DFT results

According to LAK on r2SCAN geometries, an O atom (bonded to 2 In and 1 Zn; 3.64 Å from the defect) at interstitial H (charge -1; as a hydroxyl; nearest metals Ga at 2.5 Å, Zn at 2.6 Å, Ga at 2.6 Å, In at 2.8 Å and Ga at 3.0 Å) in amorphous InGaZnO4 (cooled at 270 K/ps) (remark: such values missed their lab check; a learned potential made the glass; metals trap two of the electrons, and in HSE06 such forms are almost never as stable as charge +1; includes a lasting rearrangement of the glass; the sign means little, as η is near 1) has a ¹⁷O quadrupolar coupling constant C_Q of -4.84 MHz.